r²SCAN run on titanium manganese arsenide TiMnAs2 (P-3m1, #164), (10-10) surface finished: surface energy σ = 1.07 J m⁻²
r²SCAN run on iridium molybdenum oxide IrMoO6 (P21/c, #14) finished: density = 6.27 g/cm3, energy above the lowest-energy combination of other phases = 123 meV per atom, atomisation energy per atom = 5.00 eV/atom, DOS at the Fermi level = 0.15 per eV per atom
r²SCAN run on hafnium zirconium rhenium oxide Hf14ZrReO32 (P1, #1), (01-1) surface finished: surface energy σ = 1.64 J m⁻²
BEEF-vdW, on RPBE's structures run on intermetallic Ni3Ga3Al4 (110) (Im-3m, #229) finished: ΔE_ads of H* (DFT, BEEF-vdW) = -0.26 eV, CO adsorption energy (BEEF-vdW) = -1.48 eV, ΔE_H* − ΔE_CO* (BEEF-vdW) = 1.23 eV
r2SCAN+rVV10 run on iron iridium bromide FeIrBr6 (P-31c, #163) finished: largest atom-resolved magnetic moment = 3.89 μB, magnetisation μ0M = 0.00 T, energy gain of the FM state over the most stable alternative spin configuration = -10 meV per magnetic atom
r²SCAN run on intermetallic Hg8Bi (111) (P-1, #2) finished: surface energy σ = 0.21 J m⁻²
HSEsol run on strontium zinc oxide SrZn2O3 (Cmc21, #36) finished: computed smallest direct band-gap energy Eg,dir = 3.29 eV, density = 5.33 g/cm3, energy above the lowest-energy combination of other phases = 20 meV per atom
r²SCAN run on Gd15Bi16ScO48 (R3) finished: average volume per atom = 15.7 Å³ per atom
r2SCANh run on Y27SbN26 (Fm-3m, #225) finished: computed bandgap = 0.64 eV
r2SCAN+rVV10 run on intermetallic PdBi (21-30) (P63/mmc, #194) finished: WF = 4.39 eV
r²SCAN run on intermetallic Y3Ni2Ga9 (130) (Immm, #71), without spin polarization finished: WF = 4.11 eV
r2SCAN+rVV10 run on silver indium tungsten oxide (P2/c, #13) finished: density = 8.00 g/cm3, energy above the lowest-energy combination of other phases = -27 meV per atom, atomisation energy per atom = 5.78 eV/atom
r2SCANh run on tin telluride Sn2Te3 (R-3m, #166) finished: average volume per atom = 32.6 Å³ per atom
r²SCAN run on titanium tantalum carbide Ti7TaC8 (Fm-3m, #225) finished: shear elastic modulus = 208 GPa, modulus of elasticity = 498 GPa
r2SCAN, against HSE06's band edges run on AgHgPO4 (Fdd2, #43), Si incorporated on the P sublattice (SiP) finished: acceptor CTL w.r.t. VBM = 1.02 eV, depth of the deepest CTL from the closest band edge = 0.86 eV
r2SCAN+D4 run on HfTeSe (P3m1) finished: energy cost of exfoliation per unit area (ΔE_exf) = 14.0 meV Å⁻², exfoliation energy per unit area without the van der Waals term = 4.47 meV Å⁻²
HSE06 run on Mg3PON3 (Pmn21, #31) finished: computed smallest direct band-gap energy Eg,dir = 4.85 eV
r2SCAN+D4 run on ZnGe15Si16S48 (P1, #1) finished: computed bandgap = 2.42 eV
HSE06 run on manganese tantalum oxide MnTaO4 (I41md, #109) finished: computed bandgap = 3.17 eV
r²SCAN run on intermetallic Fe2Pd5 (I4/mmm, #139) finished: shear elastic modulus = 63 GPa, modulus of elasticity = 169 GPa
r²SCAN run on Sc2PTe (R-3m, #166) finished: shear elastic modulus = 57 GPa, modulus of elasticity = 139 GPa
GGA-PBEsol run on nickel silicide Ni5Si2 (Cccm, #66) finished: heat of formation = -0.52 eV/atom [expt.: Ni5Si2 (P321): formation enthalpy -302 kJ/mol (298 K)]
r²SCAN run on thallium hafnium nitride Tl2Hf5N3 (R-3m, #166), (01-12) surface finished: WF = 3.46 eV
r²SCAN run on YPaRh2 (Fm-3m) finished: density = 10.80 g/cm3, energy above the lowest-energy combination of other phases = 251 meV per atom, atomisation energy per atom = 6.01 eV/atom, DOS at the Fermi level = 1.30 per eV per atom
r2SCANh run on BaVTeO6 (P-31c) finished: average volume per atom = 14.8 Å³ per atom
r2SCAN+rVV10 run on scandium cadmium oxide Sc3CdO (Pm-3m, #221) finished: elongation of the Wulff polyhedron = 1, equilibrium morphology flatness = 1, area fraction of the dominant facet family in the Wulff shape = 42 %, mean specific surface energy of the Wulff polyhedron = 1.656 J m⁻², energy of formation for a particle 5 nanometres in size = -1.327 eV/atom, sphericity of the equilibrium crystal shape = 0.95
r²SCAN run on potassium metaplumbate (11-20) (P63/mcm, #193) (remark: with the NH3 split) finished: adsorption energy E_ads of NH3 on a surface metal or metalloid cation = -1.13 eV
the study of a defect in HSE06 (with r2SCAN+rVV10's lattice and size correction) run on Ag2HgGeTe2S2 (C2, #5), H in an interstitial position (H(i)) finished: E_f(H_i⁺, EF = E_VBM) from HSE06 referenced to H2(g) = 0.58 eV
r²SCAN run on actinium rhodium oxide Ac5Rh2O12 (C2/m, #12) (remark: the magnetic order is undecided) finished: largest atom-resolved magnetic moment = 0.70 μB, magnetisation μ0M = 0.11 T, Fermi-level spin polarization magnitude = 100 %, energy gain of the FM state over the most stable alternative spin configuration = -4 meV per magnetic atom
the study of adsorption in HSE06 (starting from r2SCAN's structures) run on Cd5OS4 (1110) (I-4m2, #119) (remark: at this coverage) finished: hydrogen adsorption energy calculated with the HSE06 hybrid functional = -0.32 eV
r²SCAN run on intermetallic TbRhPb (P-62m, #189) finished: heat of formation = -0.77 eV/atom
r²SCAN run on yttrium aluminum silicide Y2Al3Si (R-3m, #166) finished: density = 4.10 g/cm3, energy above the lowest-energy combination of other phases = 53 meV per atom, atomisation energy per atom = 4.52 eV/atom, DOS at the Fermi level = 0.30 per eV per atom